Computed values

Compound  Theory  Remark  ΔE of reaction with adsorbates at infinite separation [eV]
the reaction CH3N* → CH2N* + H* on Ru(10-11)  optB88-vdW//rev-vdW-DF2  not checked against measurements  0.09
CH4(a) → CH3(a) + H(a) on the Mo(110) facet  RPBE//rev-vdW-DF2  not checked against measurements  -0.33